compound & space group & theory & result \\
\hline
defect chalcopyrite ZnGa2Te4 & I-4 & r2SCAN+rVV10 & rms displacement along one axis at 0 K (Zn) 0.050 Å; rms displacement along one axis at 0 K (Ga) 0.046 Å; rms displacement along one axis at 0 K (Te) 0.040 Å \\
WMnSr2O6 & P21/c, monoclinic & r2SCAN+U & rms displacement along one axis at 0 K (Sr) 0.042 Å; rms displacement along one axis at 0 K (Mn) 0.042 Å; rms displacement along one axis at 0 K (W) 0.027 Å; rms displacement along one axis at 0 K (O) 0.060 Å \\
HfZrON$_2$ & I4mm & DFT (r2SCAN) & rms displacement along one axis at 0 K (Hf) 0.028 Å; rms displacement along one axis at 0 K (Zr) 0.032 Å; rms displacement along one axis at 0 K (O) 0.070 Å; rms displacement along one axis at 0 K (N) 0.052 Å \\
praseodymium oxyiodide & P4/nmm & r2SCAN+rVV10 & rms displacement along one axis at 0 K (Pr) 0.033 Å; rms displacement along one axis at 0 K (O) 0.055 Å; rms displacement along one axis at 0 K (I) 0.043 Å \\